YCuW₂O₈ (P-1) | r²SCAN | elastic tensor component C45 -14.3 GPa | elastic tensor component C46 -0.4 GPa | elastic tensor component C56 8.3 GPa
ScFe2Pd9 (P4/mmm) | r²SCAN | volume dependence of the magnetic moment, ∂ln m/∂ln V 0.16 | bulk modulus of elasticity 176 GPa